First-principles data

- MgO [Fm-3m], interstitial Zn, neutral: hybrid DFT (HSE06) on-site IFC of Zn (softest axis) 11.7 eV/Å², on-site force constant of Zn along the intermediate principal axis 11.7 eV/Å², maximum principal value of the onsite force-constant tensor Φii of the zinc atom 24.3 eV/Å²